Computed values

(0001)-oriented β-Si$_{3}$N$_{4}$ capped with F and NH at respective areal densities of 6.0 and 6.0 per nm², etch step (*N)2(*NH)SiF + HF(g) → (*N)(*NH)SiF2 + *NH (HF breaking the Si-N back bond (to *N)), in-plane cell area of 1.50 nm² / r²SCAN+rVV10 / barrier ZPE correction (referenced to the adsorbed initial state): -0.04 eV / ΔZPE (separated reactants → TS): 0.02 eV / ΔZPE for reactant adsorption: 0.06 eV
amorphous SiO$_{2}$ surface with 4.1 OH groups per square nanometer, reaction O-H* + MgCp2 → O-Mg(C5H5)* + CpH (first ligand exchange), simulation cell of area 1.45 nm² / r²SCAN+rVV10 (remark: one patch of a glass that a learned potential made; the reference surface relaxed to a lower form) / ZPVE correction to ΔE‡ referenced to the adsorbed reactants: -0.11 eV / ΔZPE (separated reactants → transition state): -0.14 eV / ZPE contribution to ΔE$_{rxn}$ (separated products relative to separated reactants): -0.03 eV
otherwise H-covered Ge(001)-2×1, reaction SiCl3* + H* → SiCl2* + HCl(g) (elimination from an adsorbed fragment; the group's Cl leaves with the other site's H, and its Si atom bonds to that site) at neighbouring atoms of two dimers in one row (Ge-SiCl3 and Ge-H), 2.56 nm² cell / r²SCAN+rVV10 / E$_{ZPE}$(TS) − E$_{ZPE}$(initial state): -0.11 eV / ZPE contribution to the reaction energy, taken to the separated products: -0.06 eV
Si(111)-2×2, clean, adatom-terminated, reaction SiCl4(g) → SiCl3* + Cl* (dissociative adsorption; SiCl3 goes to the Si rest atom and Cl to the Si adatom) at an adatom and the nearest rest atom (bare Si and bare Si), simulation cell of area 1.54 nm² / r²SCAN+rVV10 (remark: the saddle may be that of another motion) / ZPVE correction to ΔE‡ referenced to the adsorbed reactants: -0.01 eV / ΔZPE (separated reactants → transition state): 0.00 eV